DFT results

According to r²SCAN, H in an interstitial position in tetragonal MgRh2Ge [I4/mmm] has an Eb of one added H atom of -0.39 eV, a lattice volume expansion due to a single hydrogen interstitial of 14.2 Å³ and a ΔM_tot of the cell on adding one H atom of 0.00 μB.
At the BEEF-vdW level, H in an interstitial position in orthorhombic Lu2YPt [Pnma] shows an Eb of one added H atom of 0.73 eV, a lattice volume expansion due to a single hydrogen interstitial of 3.6 Å³ and a ΔM_tot of the cell on adding one H atom of 0.00 μB.
At the r²SCAN level, H in an interstitial position in tetragonal CaRe4Al8 [I4/mmm] shows an Eb of one added H atom of 0.40 eV, a lattice volume expansion due to a single hydrogen interstitial of 1.0 Å³ and a ΔM_tot of the cell on adding one H atom of 0.00 μB.
According to r²SCAN, H in an interstitial position in monoclinic Sc2Ir3Si5 [C2/c] has an Eb of one added H atom of -0.38 eV, a lattice volume expansion due to a single hydrogen interstitial of 4.5 Å³ and a ΔM_tot of the cell on adding one H atom of 0.00 μB.
At the r²SCAN level, interstitial H in La2Pt [Pnma] shows an Eb of one added H atom of 0.89 eV, a lattice volume expansion due to a single hydrogen interstitial of -7.8 Å³ and a ΔM_tot of the cell on adding one H atom of -2.41 μB.
According to GGA-PBE, interstitial H in Ca2LaPt [Pnma] has an Eb of one added H atom of 0.77 eV, a lattice volume expansion due to a single hydrogen interstitial of -4.3 Å³ and a ΔM_tot of the cell on adding one H atom of 0.00 μB.
According to r²SCAN, H in an interstitial position in tetragonal Lu5Pt2In [I4/mcm] has an Eb of one added H atom of 1.19 eV, a lattice volume expansion due to a single hydrogen interstitial of -0.7 Å³ and a ΔM_tot of the cell on adding one H atom of -0.62 μB.
At the r²SCAN level, interstitial H in Pd3Pb [Pm-3m] shows an Eb of one added H atom of 0.07 eV, a lattice volume expansion due to a single hydrogen interstitial of 1.7 Å³ and a ΔM_tot of the cell on adding one H atom of 0.00 μB.
According to r²SCAN, H in an interstitial position in orthorhombic Y4MgNi4 [Immm] has an Eb of one added H atom of 0.56 eV, a lattice volume expansion due to a single hydrogen interstitial of 4.5 Å³ and a ΔM_tot of the cell on adding one H atom of 0.00 μB.
According to r²SCAN, H in an interstitial position in orthorhombic Ho2Ni2Al [Immm] (remark: 4f moments left out) has an Eb of one added H atom of 0.41 eV, a lattice volume expansion due to a single hydrogen interstitial of 3.6 Å³ and a ΔM_tot of the cell on adding one H atom of 0.00 μB.
According to r²SCAN, H in an interstitial position in tetragonal LaScPt [I4/mmm] has an Eb of one added H atom of 0.82 eV, a lattice volume expansion due to a single hydrogen interstitial of 0.6 Å³ and a ΔM_tot of the cell on adding one H atom of 0.00 μB.
According to r²SCAN, H in an interstitial position in hexagonal CaNi2 [P63/mmc] has an Eb of one added H atom of 0.61 eV, a lattice volume expansion due to a single hydrogen interstitial of 5.4 Å³ and a ΔM_tot of the cell on adding one H atom of 0.05 μB.
At the r²SCAN level, H in an interstitial position in orthorhombic BaAl3 [Cmcm] shows an Eb of one added H atom of 0.56 eV, a lattice volume expansion due to a single hydrogen interstitial of -1.9 Å³ and a ΔM_tot of the cell on adding one H atom of 0.70 μB.
At the r²SCAN level, interstitial H in SrPt3 [R-3m] shows an Eb of one added H atom of -0.13 eV, a lattice volume expansion due to a single hydrogen interstitial of 5.1 Å³ and a ΔM_tot of the cell on adding one H atom of 0.00 μB.
According to r²SCAN, H in an interstitial position in tetragonal ZrCu2Ge2 [I4/mmm] has an Eb of one added H atom of -0.98 eV, a lattice volume expansion due to a single hydrogen interstitial of 6.6 Å³ and a ΔM_tot of the cell on adding one H atom of 0.00 μB.
According to r²SCAN, H in an interstitial position in hexagonal HoThAl6 [P-6m2] (remark: 4f moments left out) has an Eb of one added H atom of -0.30 eV, a lattice volume expansion due to a single hydrogen interstitial of 1.3 Å³ and a ΔM_tot of the cell on adding one H atom of 0.00 μB.